When Al3GaSe2S2 (Pm) is calculated with r²SCAN+D3(BJ), the mean electron effective mass is 0.45 electron masses.

We ran SCAN+rVV10 on Ga5PAs3Sb (Imm2) and found that its mean electron effective mass is 0.04 electron masses.

We ran PBEsol on BeMgCd$_2$Se$_4$ (P$\bar{4}$2m) and found that its mean electron effective mass is 0.14 electron masses.

When Ca$_2$ZnNAs (P2$_1$/m) is calculated with PBEsol+D3(BJ), the mean electron effective mass is 0.69 electron masses.

We ran r²SCAN+D3(BJ) on Na$_3$LiH$_4$Se$_4$ (P1) and found that its mean electron effective mass is 0.39 electron masses.

When LiTaPtZn (F$\bar{4}$3m) is calculated with WC, the mean electron effective mass is 0.34 electron masses.

When LiInS2 (P3m1) is calculated with HSEsol, the mean electron effective mass is 0.54 electron masses.

We ran PBEsol on CaMgTl$_2$Br$_3$Cl$_3$ (P1) and found that its mean electron effective mass is 0.47 electron masses.

We ran TASK on In$_5$P$_2$Sb$_3$ (I$\bar{4}$m2) and found that its mean electron effective mass is 0.04 electron masses.

We ran r²SCAN on Rb$_5$KO$_2$Te (P4/mmm) and found that its mean electron effective mass is 0.43 electron masses.

When C$_5$As$_4$ (R3c) is calculated with r²SCAN, the mean electron effective mass is 3.03 electron masses.

We ran PBEsol on GaAl6Sb7 (I-4m2) and found that its mean electron effective mass is 0.15 electron masses.

When Mg$_2$Zn$_3$O$_5$ (R3m) is calculated with LDA+U, the mean electron effective mass is 0.26 electron masses.

We ran HSE06 on PbLaO$_2$F (P2$_1$/m) and found that its mean electron effective mass is 0.89 electron masses.

When KCaYF6 (P-6) is calculated with PBEsol, the mean electron effective mass is 0.68 electron masses.

When TiSnPtS$_6$ (P3m1) is calculated with mBEEF, the mean electron effective mass is 1.01 electron masses.